DFT-PBEsol gives the band of the N-C stretch of CH3 bonded to N (mixed with the rock of CH3 bonded to C; the lower in wavenumber of 2 such; 2 modes per cell) at the reacting site after the step Hf(NEtMe)4 → Hf(NEtMe)3* + NEtMe* on bare p(2x2) Si(100) slab with buckled Si–Si dimers (in-plane cell area of 1.2 nm²) (remark: the product may have lower forms) an intensity-weighted ⟨ν̃_harm⟩ of 972 cm-1.

r2SCAN+rVV10 gives a loss peak (mostly the O-H stretch of weakly hydrogen-bonded OH bonded to Si) in the infrared difference spectrum (after less before, reacting groups only, field normal to the surface, 20 cm-1 line width) of the step Mo(CO)6 → Mo(CO)5* + CO on low-cristobalite SiO2(101) (single-silanol coverage: 4.9 nm⁻²) (in-plane cell area of 1.6 nm²) (remark: such values missed their lab check in r2SCAN+rVV10; the product may have lower forms) a harmonic frequency of 3693 cm-1.